Relaxed structures from a DFT study of interstitial Pd in MgZnO2 (Pmc21)

They can include metastable forms and reference structures, such as a clean host or a free molecule. Learned potentials proposed many of the starting structures, and made any amorphous part.

A periodic cell (Mg40O80PdZn40, charge +3, atomic moments summing to 1 μB), relaxed in r2SCAN with forces of up to 0.16 eV/Å left:
161
Lattice="13.0582 0 0 6.5291 5.614 -10.3053 6.5291 11.228 5.1527" pbc="T T T"
Zn 8.017 7.45 -7.886
Zn 11.567 7.383 -7.885
Mg 9.744 10.341 -7.829
Mg 16.288 10.252 -7.772
Mg 6.524 4.628 -7.748
Mg 13.063 4.616 -7.74
Mg 16.322 4.635 -7.723
Mg 9.787 4.706 -7.671
Zn 14.714 7.442 -7.724
Zn 17.929 7.453 -7.732
Mg 13.026 10.246 -7.688
Mg 19.525 10.285 -7.74
O 16.311 12.116 -7.158
O 6.524 6.514 -7.135
O 13.07 6.497 -7.113
O 16.326 6.509 -7.108
O 9.788 6.717 -7.111
O 14.655 9.335 -7.137
O 17.926 9.347 -7.147
O 21.196 9.357 -7.089
O 13.048 12.114 -7.129
O 19.56 12.139 -7.14
O 22.842 12.127 -7.128
O 11.296 9.264 -7.026
Pd 9.802 8.333 -5.903
Zn 4.903 3.739 -5.167
Zn 14.696 3.725 -5.166
Mg 6.555 6.537 -5.187
Mg 13.102 6.514 -5.159
Zn 14.774 9.341 -5.155
Zn 17.861 9.348 -5.162
Mg 9.796 12.16 -5.175
Mg 16.318 12.206 -5.171
Mg 13.105 12.263 -5.16
Mg 19.523 12.279 -5.168
Zn 14.725 15.001 -5.172
Zn 17.916 15.007 -5.172
Zn 8.144 3.676 -5.142
Zn 11.447 3.673 -5.139
Mg 16.35 6.555 -5.141
Zn 20.869 9.519 -5.05
Zn 21.217 14.946 -5.141
Zn 24.481 14.947 -5.141
Zn 11.749 9.416 -4.839
O 8.282 7.539 -4.657
O 9.793 10.097 -4.664
O 6.554 4.698 -4.554
O 16.327 4.686 -4.576
O 14.698 7.472 -4.567
O 18.011 7.481 -4.577
O 11.42 13.036 -4.571
O 21.22 13.031 -4.58
O 14.721 13.139 -4.559
O 17.91 13.146 -4.555
O 13.064 15.901 -4.563
O 19.577 15.9 -4.556
O 13.05 4.672 -4.544
O 11.456 7.474 -4.513
O 16.317 10.343 -4.528
O 13.235 10.421 -4.462
O 19.395 10.434 -4.465
O 22.848 15.886 -4.544
O 16.32 15.988 -4.495
O 9.794 4.487 -4.398
Mg 9.845 6.352 -4.273
Zn 4.885 1.838 -2.618
Zn 8.14 1.805 -2.569
Zn 11.437 1.802 -2.57
Zn 14.692 1.837 -2.619
Mg 6.514 4.61 -2.596
Mg 13.067 4.604 -2.584
Mg 16.321 4.631 -2.614
Zn 14.729 7.474 -2.575
Zn 17.948 7.479 -2.582
Mg 9.784 10.241 -2.579
Mg 16.326 10.286 -2.555
Zn 11.44 13.091 -2.574
Zn 14.72 13.13 -2.57
Zn 17.922 13.127 -2.566
Zn 21.203 13.083 -2.582
Mg 13.151 10.341 -2.471
Mg 19.508 10.33 -2.488
Mg 9.781 4.402 -2.419
Zn 8.079 7.513 -2.437
Zn 11.549 7.499 -2.41
O 9.794 6.461 -2.187
O 8.126 9.382 -2.051
O 11.461 9.39 -2.071
O 4.883 3.721 -2.025
O 14.702 3.718 -2.027
O 6.529 6.49 -1.985
O 13.1 6.48 -1.964
O 16.341 6.502 -2.002
O 14.722 9.335 -1.964
O 17.931 9.337 -1.967
O 9.793 12.104 -2.047
O 11.428 14.967 -1.997
O 14.702 15.019 -1.962
O 17.935 15.019 -1.96
O 21.22 14.957 -1.999
O 8.081 3.676 -1.92
O 11.484 3.678 -1.93
O 16.319 12.149 -1.949
O 13.083 12.198 -1.943
O 19.56 12.19 -1.949
Mg 6.54 0.907 -0.059
Mg 13.039 0.91 -0.055
Mg 3.259 0.958 -0.075
Zn 4.882 3.734 -0.069
Zn 14.681 3.738 -0.071
Mg 9.789 6.517 -0.078
Mg 9.793 12.176 -0.055
Mg 9.786 0.916 0.011
Zn 11.449 3.683 0.041
Mg 6.498 6.516 0.014
Mg 13.091 6.531 0.016
Mg 16.324 6.562 -0.036
Zn 8.147 9.345 0.003
Zn 14.719 9.338 0.024
Zn 17.932 9.335 0.023
Zn 11.435 9.359 -0.012
Mg 13.055 12.179 0.023
Mg 16.321 12.158 0.022
Mg 19.589 12.171 0.018
Zn 8.093 3.686 0.054
O 4.904 1.847 0.517
O 1.618 1.853 0.514
O 9.775 4.656 0.539
O 8.163 7.432 0.5
O 11.415 7.444 0.485
O 9.792 10.287 0.53
O 8.145 1.808 0.608
O 11.428 1.809 0.601
O 3.255 4.677 0.557
O 13.074 4.664 0.62
O 14.702 7.449 0.594
O 17.948 7.445 0.588
O 13.057 10.281 0.568
O 16.325 10.289 0.633
O 19.587 10.278 0.576
O 14.687 13.046 0.612
O 17.958 13.041 0.609
O 11.413 13.082 0.553
O 21.231 13.071 0.554
O 6.471 4.656 0.663
Zn 8.161 7.451 2.529
Zn 11.392 7.465 2.518
Mg 9.785 10.249 2.514
Zn 4.891 7.476 2.572
Zn 14.677 7.483 2.577
Mg 6.529 10.228 2.558
Mg 13.047 10.229 2.552
Mg 16.318 10.252 2.603
O 8.171 9.324 3.129
O 11.402 9.334 3.128
O 9.789 12.108 3.128
O 13.029 12.095 3.139
O 19.606 12.096 3.143
O 14.678 9.345 3.171
O 17.955 9.338 3.171
O 16.317 12.127 3.198

A periodic cell (Mg16O32PdZn16, charge +3, atomic moments summing to 0.9 μB), relaxed in r2SCAN with forces of up to 0.18 eV/Å left:
65
Lattice="-6.5291 5.614 5.1527 -6.5291 5.614 -5.1527 -6.5291 -5.614 5.1527" pbc="T T T"
Mg -6.536 4.736 -2.637
Mg -9.769 4.584 -2.541
O -9.852 6.484 -1.995
O -5.033 3.641 -1.862
O -8.05 3.664 -1.878
Mg -6.547 2.709 -0.765
Mg -9.81 0.973 0.046
Mg -9.878 6.619 -0.031
Zn -11.439 9.393 -0.019
Mg -3.352 0.929 0.058
Zn -11.482 3.707 0.1
Zn -8.398 4.059 0.113
Zn -4.676 3.952 0.167
O -5.04 1.976 0.534
O -6.53 4.579 0.544
Pd -6.808 0.556 0.567
O -11.452 1.834 0.637
O -8.147 2.107 0.552
O -11.522 7.495 0.563
O -13.048 10.323 0.586
O -13.077 4.737 0.651
O -9.966 4.814 0.713
Zn -4.891 1.857 2.547
Zn -14.809 7.399 2.502
Zn -11.356 7.411 2.488
Mg -9.842 -1.035 2.614
Zn -14.71 1.842 2.601
Zn -11.485 1.838 2.61
Zn -8.313 1.918 2.611
Mg -6.54 4.629 2.573
Mg -6.51 -1.245 2.717
Mg -16.291 4.635 2.691
Mg -13.078 4.653 2.666
Mg -9.847 4.667 2.669
O -6.625 0.764 2.8
O -4.907 3.706 3.145
O -8.231 -1.946 3.24
O -13.097 0.907 3.234
O -9.827 0.855 3.18
O -14.682 3.703 3.236
O -11.447 3.715 3.198
O -8.185 3.75 3.167
O -4.821 -1.96 3.277
O -16.324 6.498 3.252
O -9.86 6.518 3.255
O -13.173 6.509 3.519
Mg -6.564 -4.653 5.137
Mg -6.562 0.922 5.052
Zn -11.271 3.568 5.14
Zn -8.115 -1.934 5.225
Mg -13.069 0.93 5.196
Mg -9.753 0.942 5.151
Zn -14.744 3.616 5.185
Zn -8.14 3.777 5.158
O -8.129 1.87 5.716
O -8.221 -3.797 5.776
O -11.393 1.736 5.79
O -14.745 1.768 5.785
O -16.305 4.68 5.79
O -9.787 4.658 5.799
O -9.643 -0.865 5.878
O -12.944 4.267 5.881
Zn -14.742 1.792 7.772
Zn -11.426 1.79 7.772
O -13.086 0.881 8.318

A periodic cell (Mg16O32PdZn16, charge +3, atomic moments summing to 1 μB), relaxed in r2SCAN with forces of up to 0.22 eV/Å left:
65
Lattice="-6.5291 5.614 5.1527 -6.5291 5.614 -5.1527 -6.5291 -5.614 5.1527" pbc="T T T"
O -6.737 4.827 -4.371
Mg -9.84 4.707 -2.526
Mg -6.678 4.755 -2.375
O -4.957 3.771 -2.164
O -8.257 3.784 -1.898
O -9.833 6.716 -1.827
Pd -9.929 8.518 -0.784
Mg -6.548 0.977 -0.056
Mg -3.256 0.973 -0.064
Mg -9.82 0.925 -0.029
Zn -4.928 3.795 -0.038
Mg -13.052 6.599 0.015
Zn -8.19 3.641 0.068
Zn -11.482 3.664 0.056
Mg -9.734 6.31 0.298
O -4.899 1.896 0.435
O -11.307 7.56 0.502
O -11.454 1.783 0.608
O -8.177 1.767 0.605
O -13.075 4.717 0.638
O -6.564 4.688 0.57
O -9.83 4.497 0.728
Zn -11.698 9.484 0.782
Zn -5.064 1.866 2.378
Zn -14.612 1.852 2.475
Zn -11.448 1.881 2.579
Zn -8.167 1.875 2.58
Mg -13.116 4.65 2.604
Mg -6.554 4.657 2.574
Zn -14.741 7.553 2.575
Mg -9.769 -0.923 2.677
Mg -6.483 -0.905 2.661
Mg -9.83 4.542 2.678
Zn -11.444 7.429 2.731
O -4.851 3.743 2.955
O -8.134 -1.856 3.093
O -9.81 0.948 3.139
O -13.102 6.538 3.127
O -9.798 6.487 3.089
O -4.896 -1.828 3.241
O -6.528 0.953 3.213
O -11.515 3.743 3.234
O -8.148 3.739 3.221
O -16.329 6.554 3.169
O -13.091 1.004 3.271
O -14.884 3.736 3.257
Mg -6.566 -4.634 5.129
Zn -8.137 -1.82 5.095
Mg -9.782 1.048 5.101
Mg -13.024 0.978 5.224
Zn -11.36 3.754 5.203
Zn -8.225 3.769 5.193
Zn -14.401 3.769 5.461
O -9.802 -0.867 5.566
O -8.192 -3.691 5.702
O -16.35 4.559 5.694
O -14.712 1.868 5.77
O -11.408 1.892 5.786
O -8.141 1.898 5.754
O -12.925 4.798 5.841
O -9.805 4.783 5.817
Mg -9.839 -0.806 7.514
Zn -14.669 1.855 7.798
Zn -11.421 1.921 7.769
O -13.052 0.911 8.319

A periodic cell (Mg16O32PdZn16, charge +2, atomic moments summing to 1.9 μB), relaxed in r2SCAN with forces of up to 0.16 eV/Å left:
65
Lattice="-6.5291 5.614 5.1527 -6.5291 5.614 -5.1527 -6.5291 -5.614 5.1527" pbc="T T T"
Mg -6.452 4.728 -2.82
O -8.116 3.753 -2.248
O -4.977 3.78 -1.977
O -9.791 6.483 -1.971
Zn -7.542 3.929 -0.524
Mg -9.847 0.748 -0.094
Zn -11.631 3.762 -0.085
Zn -11.436 9.308 -0.07
Mg -6.471 0.86 -0.007
Zn -4.804 3.717 -0.002
Mg -13.051 6.543 0.043
Mg -9.839 6.644 -0.006
Mg -3.25 1.042 0.073
O -13.062 10.34 0.409
O -11.379 1.86 0.55
O -4.929 1.865 0.611
O -13.136 4.69 0.64
O -6.415 4.752 0.638
O -11.467 7.494 0.612
O -8.168 1.574 0.662
O -10.134 4.884 0.837
Pd -9.29 3.152 0.981
Mg -3.29 -0.952 2.468
Zn -14.699 7.397 2.497
Mg -9.817 -0.994 2.595
Mg -6.537 -0.987 2.564
Zn -14.686 1.861 2.616
Zn -11.442 1.86 2.594
Zn -4.889 1.852 2.59
Mg -13.103 4.634 2.6
Mg -6.54 4.668 2.607
Zn -11.463 7.514 2.584
Zn -8.113 1.721 2.806
Mg -9.907 4.817 2.921
O -4.876 -1.869 3.142
O -8.229 3.728 3.073
O -4.908 3.732 3.122
O -16.319 6.494 3.126
O -8.165 -1.858 3.164
O -13.059 0.878 3.169
O -9.826 0.887 3.187
O -6.471 0.861 3.229
O -14.722 3.731 3.195
O -11.483 3.724 3.197
O -13.078 6.527 3.186
O -9.816 6.688 3.275
Mg -6.543 -4.608 5.08
Zn -8.187 -1.888 5.134
Mg -13.027 1.012 5.146
Zn -8.171 3.735 5.149
Mg -9.814 0.929 5.158
Zn -14.713 3.71 5.169
Zn -11.468 3.71 5.176
O -9.807 4.723 5.626
O -9.776 -0.928 5.743
O -14.697 1.819 5.727
O -11.402 1.864 5.747
O -8.171 1.861 5.665
O -8.126 -3.739 5.786
O -16.37 4.592 5.784
O -13.077 4.643 5.766
Mg -9.799 -1.003 7.691
Zn -14.705 1.888 7.703
Zn -11.422 1.851 7.713
O -13.071 0.943 8.288

A periodic cell (Mg16O32PdZn16, charge +1, atomic moments summing to 0.9 μB), relaxed in r2SCAN with forces of up to 0.36 eV/Å left:
65
Lattice="-6.5291 5.614 5.1527 -6.5291 5.614 -5.1527 -6.5291 -5.614 5.1527" pbc="T T T"
Mg -6.473 4.686 -2.593
Mg -9.792 4.634 -2.487
O -9.797 6.656 -2.476
O -8.083 3.694 -2.178
O -4.872 3.747 -2.028
Mg -9.812 6.861 -0.534
O -9.787 4.817 -0.292
Zn -11.461 3.733 -0.151
Zn -8.113 3.721 -0.17
Mg -6.564 0.977 -0.061
Mg -9.791 0.991 0.003
Zn -4.907 3.785 -0.048
Mg -13.012 6.555 -0.003
Zn -11.408 9.416 -0.021
Mg -3.261 1.041 0.384
O -4.987 1.919 0.52
O -11.368 7.506 0.516
O -11.409 1.92 0.574
O -8.171 1.916 0.57
O -13.01 4.687 0.58
O -6.574 4.677 0.58
O -12.995 10.376 0.608
Pd -9.719 5.547 1.571
Mg -9.794 -0.94 2.546
Zn -14.529 1.958 2.476
Zn -5.06 1.968 2.467
Mg -6.582 -0.915 2.568
Zn -11.408 1.892 2.571
Zn -8.185 1.9 2.566
Mg -12.998 4.641 2.558
Mg -6.6 4.646 2.56
Zn -14.683 7.396 2.561
Zn -11.408 7.485 2.577
O -4.974 -1.912 2.988
O -8.184 -1.854 3.133
O -14.676 3.784 3.148
O -4.919 3.79 3.148
O -13.021 6.509 3.133
O -13.043 0.921 3.184
O -9.795 0.921 3.15
O -6.545 0.935 3.184
O -16.32 6.511 3.192
O -11.49 3.69 3.346
O -8.125 3.703 3.334
O -9.785 6.522 3.421
Mg -9.813 4.523 3.752
Mg -6.49 -4.628 5.097
Zn -8.147 -1.821 5.115
Mg -13.115 0.93 5.149
Mg -9.799 0.934 5.117
Zn -14.721 3.793 5.129
Zn -11.62 3.635 5.392
Zn -7.988 3.646 5.38
O -8.068 -3.688 5.678
O -9.795 -0.928 5.733
O -11.453 1.755 5.745
O -8.147 1.763 5.737
O -14.767 1.878 5.672
O -9.802 4.622 5.724
O -16.326 4.738 5.738
O -13.137 4.756 5.768
Mg -9.797 -0.96 7.7
Zn -11.425 1.789 7.723
Zn -14.691 1.892 7.752
O -13.088 0.901 8.29

A periodic cell (Mg16O32PdZn16, charge +4), relaxed in HSE06:
65
Lattice="-6.5291 5.614 5.1527 -6.5291 5.614 -5.1527 -6.5291 -5.614 5.1527" pbc="T T T"
O -6.281 4.782 -4.351
Mg -6.788 4.5 -2.338
O -4.888 3.938 -2.087
O -9.763 6.537 -1.958
O -8.37 3.662 -1.906
Mg -9.702 0.993 -0.176
Zn -11.389 9.251 -0.193
Mg -6.522 1.025 -0.002
Mg -3.244 1.02 0.001
Zn -11.401 3.943 -0.028
Mg -13.056 6.589 0.002
Mg -9.765 6.59 0.006
Zn -8.26 3.731 0.069
Zn -4.963 3.732 0.12
O -6.571 4.712 0.488
O -8.176 1.867 0.6
O -4.882 1.891 0.587
O -11.412 7.491 0.55
O -11.379 1.648 0.747
O -12.993 4.74 0.71
O -9.808 4.735 0.675
Pd -11.33 -0.022 1.871
Zn -8.126 1.877 2.539
Mg -6.542 4.647 2.492
Zn -14.726 7.471 2.532
Zn -11.396 7.511 2.504
Mg -6.503 -0.929 2.567
Mg -3.326 -0.932 2.579
Zn -4.895 1.82 2.574
Zn -14.723 1.897 2.596
Mg -9.748 4.815 2.627
Zn -11.43 2.297 2.722
Mg -13.081 4.821 2.668
O -4.888 3.748 3.032
O -16.343 6.478 3.038
O -12.833 0.843 3.071
O -9.928 0.871 3.106
O -4.91 -1.883 3.212
O -6.55 0.926 3.191
O -14.687 3.779 3.185
O -8.162 3.762 3.171
O -13.048 6.703 3.18
O -9.767 6.686 3.184
O -7.947 -1.962 3.29
O -11.409 4.029 3.279
Mg -9.574 -1.088 3.399
Mg -6.568 -4.653 5.064
Mg -13.025 0.989 5.142
Zn -8.308 3.703 5.099
Mg -9.83 1.035 5.218
Zn -14.648 3.761 5.174
Zn -7.931 -1.956 5.277
Zn -11.442 3.87 5.258
O -9.74 -0.937 5.497
O -14.659 1.9 5.688
O -8.164 1.893 5.7
O -11.442 1.953 5.705
O -8.112 -3.788 5.811
O -16.494 4.803 5.821
O -13.106 4.772 5.759
O -9.755 4.762 5.772
Mg -9.773 -0.99 7.586
Zn -14.627 1.871 7.676
Zn -11.448 1.879 7.703
O -13.036 0.87 8.29

A periodic cell (Mg16O32PdZn16, charge +3, net moment 1 μB), relaxed in HSE06 with forces of up to 0.28 eV/Å left:
65
Lattice="-6.5291 5.614 5.1527 -6.5291 5.614 -5.1527 -6.5291 -5.614 5.1527" pbc="T T T"
Mg -9.751 4.641 -2.6
Mg -6.515 4.555 -2.415
O -8.177 3.675 -2.009
O -4.836 3.716 -1.99
O -9.816 6.512 -2.04
Mg -9.796 6.574 -0.052
Mg -9.761 0.947 0.019
Mg -6.577 0.959 0.03
Zn -11.367 3.738 -0.043
Zn -8.188 3.74 -0.016
Zn -4.877 3.759 -0.024
Zn -11.368 9.354 0.006
Mg -3.503 1.117 0.116
Mg -13.004 6.442 0.059
O -6.524 4.742 0.435
O -13.016 4.575 0.627
O -9.772 4.73 0.583
O -11.415 7.462 0.595
O -11.254 1.941 0.717
O -8.166 1.899 0.665
O -5.057 1.949 0.69
O -13.052 10.265 0.691
Mg -12.857 1.004 0.889
Mg -6.422 4.609 2.383
Mg -9.825 4.688 2.516
Mg -6.493 -0.951 2.589
Mg -9.759 -0.946 2.592
Zn -8.121 1.801 2.613
Mg -16.302 4.62 2.602
Mg -13.026 4.632 2.597
Zn -11.458 7.482 2.554
Zn -14.762 1.889 2.685
Zn -4.954 1.883 2.665
Zn -11.196 1.971 2.708
Zn -14.7 7.374 2.686
O -13.002 0.945 2.961
O -8.127 -1.864 3.146
O -4.858 -1.885 3.12
O -14.659 3.733 3.161
O -11.373 3.8 3.24
O -4.891 3.758 3.19
O -16.369 6.485 3.208
O -13.022 6.501 3.218
O -9.745 6.555 3.245
O -9.716 0.906 3.291
O -6.534 0.904 3.255
O -8.09 3.925 3.277
Pd -8.035 5.645 4.405
Mg -13.03 1.006 5.037
Zn -8.107 -1.897 5.106
Zn -11.399 3.741 5.191
Zn -14.654 3.802 5.153
Mg -9.798 0.841 5.252
Zn -8.032 3.405 5.385
O -8.134 -3.912 5.637
O -14.675 1.878 5.616
O -9.562 4.786 5.643
O -9.753 -1.044 5.783
O -11.414 1.854 5.773
O -16.295 4.701 5.778
O -12.997 4.706 5.775
O -8.133 1.636 5.852
Zn -14.715 1.983 7.554
Zn -11.44 1.842 7.784
O -13.211 0.825 8.288

A periodic cell (Mg16O32PdZn16, charge +2, net moment 2 μB), relaxed in HSE06:
65
Lattice="-6.5291 5.614 5.1527 -6.5291 5.614 -5.1527 -6.5291 -5.614 5.1527" pbc="T T T"
Mg -6.521 4.683 -2.61
O -8.171 3.82 -2
O -4.88 3.811 -2.004
O -9.923 6.454 -1.918
Zn -11.324 3.791 -0.2
Mg -9.818 0.96 -0.046
Mg -3.256 0.961 -0.021
Zn -8.178 3.736 -0.023
Zn -4.886 3.733 -0.03
Mg -13.042 6.555 -0.01
Zn -11.433 9.335 0.008
Mg -6.542 1.039 0.069
Mg -9.855 6.541 0.054
O -11.515 1.875 0.294
O -8.219 1.871 0.605
O -4.862 1.866 0.608
O -6.531 4.637 0.561
O -9.809 4.674 0.604
O -11.45 7.468 0.619
O -13.062 10.295 0.572
O -13.032 4.639 0.651
Pd -12.885 2.67 1.711
Mg -9.776 -0.96 2.532
Mg -6.56 -0.954 2.519
Mg -3.268 -0.968 2.509
Mg -6.534 4.563 2.513
Zn -8.158 1.861 2.578
Zn -4.955 1.865 2.577
Mg -16.322 4.614 2.604
Mg -9.798 4.641 2.568
Zn -11.408 7.549 2.59
Zn -14.688 7.565 2.603
Mg -13.071 4.912 2.723
Zn -14.918 1.774 2.774
O -4.913 -1.883 3.003
O -8.157 -1.899 3.125
O -14.613 3.711 3.111
O -16.31 6.522 3.101
O -6.546 0.883 3.177
O -13.075 0.961 3.206
O -11.483 3.745 3.152
O -8.18 3.729 3.159
O -4.896 3.726 3.177
O -9.804 6.524 3.164
O -9.666 0.828 3.316
O -13.054 6.703 3.268
Zn -11.255 1.785 3.382
Mg -6.555 -4.798 4.907
Zn -8.215 -1.869 5.07
Zn -8.147 3.707 5.137
Zn -14.704 3.756 5.149
Zn -11.437 3.826 5.243
Mg -13.12 0.903 5.262
Mg -9.675 0.865 5.319
O -11.397 1.844 5.567
O -14.744 1.871 5.673
O -16.324 4.707 5.71
O -13.088 4.735 5.695
O -9.774 4.702 5.704
O -8.084 -3.786 5.753
O -9.776 -0.999 5.803
O -8.102 1.855 5.787
Zn -11.422 1.831 7.68
Zn -14.737 1.853 7.662
O -13.079 0.866 8.11

A periodic cell (Mg16O32PdZn16, charge +1, net moment 1 μB), relaxed in HSE06:
65
Lattice="-6.5291 5.614 5.1527 -6.5291 5.614 -5.1527 -6.5291 -5.614 5.1527" pbc="T T T"
Mg -6.531 4.63 -2.498
O -8.242 3.696 -2.18
O -4.819 3.701 -2.173
O -9.804 6.543 -1.972
O -6.537 4.799 -0.298
Zn -8.217 3.711 -0.178
Zn -4.851 3.724 -0.167
Mg -9.76 0.972 -0.056
Mg -3.3 0.979 -0.051
Mg -6.529 0.984 0.002
Zn -11.417 3.79 -0.041
Mg -9.738 6.543 -0.003
Zn -11.239 9.252 0.229
Mg -13.061 1.042 0.385
O -11.337 1.922 0.522
O -8.15 1.911 0.569
O -4.911 1.918 0.572
O -13.056 4.687 0.585
O -9.744 4.676 0.581
O -11.398 7.375 0.588
O -13.054 10.235 0.552
Pd -6.597 5.545 1.571
Mg -6.527 -0.932 2.547
Zn -14.843 1.959 2.475
Zn -11.267 1.964 2.466
Mg -9.74 -0.914 2.565
Mg -3.321 -0.921 2.559
Zn -8.139 1.902 2.567
Zn -4.913 1.9 2.568
Mg -13.054 4.659 2.553
Mg -9.729 4.652 2.565
Zn -14.698 7.398 2.556
Zn -11.425 7.403 2.562
O -13.054 1.039 2.696
O -4.922 -1.857 3.132
O -8.137 -1.845 3.139
O -6.526 0.931 3.15
O -11.405 3.783 3.149
O -16.359 6.516 3.136
O -9.764 6.521 3.141
O -9.779 0.936 3.181
O -14.703 3.781 3.152
O -13.06 6.517 3.189
O -8.196 3.707 3.328
O -4.842 3.701 3.336
Mg -6.515 4.533 3.742
Mg -13.041 1.235 4.633
Zn -8.171 -1.818 5.12
Mg -9.839 0.935 5.149
Mg -6.524 0.933 5.118
Zn -14.662 3.787 5.134
Zn -11.444 3.789 5.132
Zn -8.337 3.643 5.375
O -8.252 -3.686 5.681
O -9.844 -0.932 5.734
O -8.179 1.765 5.736
O -14.613 1.87 5.684
O -11.485 1.879 5.68
O -13.054 4.729 5.737
O -16.247 4.748 5.766
O -9.86 4.752 5.761
Mg -9.85 -0.966 7.716
Zn -11.44 1.885 7.744
Zn -14.695 1.904 7.764
O -13.068 0.913 8.561

A periodic cell (Mg16O32PdZn16), relaxed in HSE06 with forces of up to 0.14 eV/Å left:
65
Lattice="-6.5291 5.614 5.1527 -6.5291 5.614 -5.1527 -6.5291 -5.614 5.1527" pbc="T T T"
Mg -6.392 4.753 -2.787
Mg -9.796 4.644 -2.566
O -8.029 3.803 -2.257
O -4.911 3.761 -1.99
O -9.801 6.515 -1.971
Zn -7.541 4.024 -0.463
Zn -11.461 9.32 -0.081
Mg -9.905 0.801 -0.048
Mg -6.526 0.869 -0.006
Mg -3.292 0.962 0.05
Zn -11.596 3.72 -0.045
Zn -4.774 3.71 -0.013
Mg -13.07 6.539 0.037
Mg -9.851 6.618 -0.001
O -13.048 10.334 0.46
O -11.538 1.779 0.582
O -4.941 1.852 0.592
O -13.156 4.675 0.621
O -6.281 4.836 0.618
O -11.481 7.508 0.598
O -8.202 1.44 0.69
Pd -9.257 3.152 0.713
O -10.208 4.917 0.781
Mg -9.789 -0.963 2.564
Mg -6.549 -0.957 2.565
Zn -4.922 1.838 2.58
Zn -14.689 1.855 2.594
Zn -11.407 1.885 2.565
Mg -13.067 4.635 2.58
Mg -6.552 4.65 2.572
Zn -14.703 7.441 2.577
Zn -11.443 7.483 2.569
Zn -8.167 1.836 2.677
Mg -9.842 4.713 2.716
O -8.169 -1.874 3.147
O -4.917 -1.867 3.145
O -4.904 3.729 3.107
O -16.337 6.49 3.146
O -13.055 0.91 3.187
O -9.831 0.883 3.219
O -6.521 0.891 3.224
O -14.699 3.733 3.18
O -11.464 3.732 3.223
O -8.163 3.763 3.24
O -13.065 6.517 3.18
O -9.813 6.593 3.248
Mg -6.619 -4.654 5.071
Zn -8.182 -1.905 5.125
Mg -9.798 0.933 5.175
Mg -13.001 1.07 5.151
Zn -14.707 3.738 5.16
Zn -11.412 3.741 5.188
Zn -8.176 3.722 5.208
O -14.703 1.837 5.72
O -8.172 1.837 5.749
O -8.197 -3.761 5.764
O -9.751 -0.933 5.756
O -11.377 1.89 5.77
O -16.382 4.589 5.754
O -13.058 4.632 5.763
O -9.803 4.71 5.769
Mg -9.79 -0.995 7.705
Zn -14.727 1.865 7.698
Zn -11.432 1.858 7.736
O -13.089 0.928 8.275

A periodic cell (Mg16O32PdZn16, charge +2), relaxed in HSE06:
65
Lattice="-6.5291 5.614 5.1527 -6.5291 5.614 -5.1527 -6.5291 -5.614 5.1527" pbc="T T T"
Mg -6.565 4.641 -2.613
O -9.757 6.526 -1.981
O -8.162 3.733 -1.942
O -5.003 3.716 -1.926
Mg -3.254 0.949 -0.059
Mg -9.988 1.063 -0.09
Mg -6.338 1.061 -0.09
Zn -11.401 3.749 0.03
Zn -8.162 3.713 0.006
Zn -4.923 3.747 0.032
Mg -9.833 6.448 -0.004
Mg -13.06 6.689 0.04
Zn -11.448 9.374 0.008
O -13.065 4.755 0.445
O -8.162 1.576 0.521
O -11.538 1.927 0.621
O -4.787 1.923 0.621
O -11.369 7.5 0.571
O -13.087 10.325 0.573
O -9.769 4.614 0.654
O -6.554 4.612 0.655
O -10.128 -0.655 0.871
O -6.202 -0.661 0.865
Pd -8.166 -0.583 1.022
Zn -14.691 1.727 2.373
Mg -13.023 4.711 2.445
Mg -3.229 -0.972 2.541
Zn -11.391 7.507 2.538
Zn -11.466 1.904 2.595
Zn -8.162 1.864 2.606
Zn -4.857 1.904 2.595
Mg -9.797 4.645 2.62
Mg -6.527 4.645 2.621
Zn -14.691 7.479 2.615
O -8.163 -1.757 2.818
Mg -9.987 -0.852 2.857
Mg -6.338 -0.853 2.852
O -14.689 3.752 2.905
O -8.162 3.734 3.145
O -16.357 6.531 3.125
O -13.024 6.531 3.125
O -9.78 6.548 3.134
O -4.793 -1.898 3.224
O -13.096 0.911 3.172
O -6.499 1.04 3.249
O -11.483 3.795 3.183
O -4.84 3.795 3.184
O -9.825 1.042 3.251
Zn -14.681 3.158 4.617
Mg -6.541 -4.665 5.095
Mg -13.018 0.83 5.149
Zn -8.162 3.751 5.127
Zn -8.162 -1.829 5.172
Mg -9.792 1.075 5.194
Zn -11.403 3.759 5.16
O -8.162 -3.708 5.593
O -9.788 -0.861 5.599
O -14.689 1.718 5.707
O -11.484 1.885 5.724
O -9.767 4.711 5.726
O -8.161 1.912 5.796
Mg -9.828 -0.904 7.6
Zn -14.691 1.869 7.697
Zn -11.461 1.892 7.69
O -13.072 0.934 8.287
